Simulation summary

compound, space group, case, method, remark, isotropic hyperfine parameter a for ²⁷Al [MHz], ²⁷Al dipolar hyperfine coupling b (A_∥ = a_iso + 2b) [MHz]
2H-AlN, -, "W-for-Al substitution, charge 0, spin 3/2, about Cs symmetry, nucleus: Al with 4 N at 1.86 to 1.90 Å, 3.31 Å from the atom with the most spin, mean of 2 alike", PBEsol on HSE06 geometries, the ground state is unsure; the isotropic part lacks core polarization, 8.48, 0.49
α-Al2O3, R-3c, "Y on Al's site next to Y on Al's site, charge -1, spin 1/2, about C1 symmetry, nucleus: Al with 6 O at 1.81 to 1.99 Å, 4.73 Å from the atom with the most spin", DD-PBE0 on HSE06 geometries, the isotropic part lacks core polarization, 42.7, 1.49